First-principles data

Formula & System & Theory & Remark & Isotropic ¹³C hyperfine coupling constant [MHz] & ¹³C anisotropic hyperfine parameter b (A∥ = a + 2b) [MHz] & Voronoi atomic spin population ρ [electrons] & s contribution to the site's PAW-sphere spin magnetisation [electrons] & p-orbital spin population in the atom's PAW sphere [electrons] \\
\hline
4H-SiC & interstitial C next to Si on the C site, 4H polytype, charge +1, spin 1/2, on the quasi-cubic site of C, about Cs symmetry, nucleus: C with 4 Si at 1.85 to 1.89 Å, 3.97 Å from the atom with the most spin, mean of 2 alike & DFT-HSE06 & this charge is never the stable one & 9.54 & 1.54 & 0.014 & 0.002 & 0.007 \\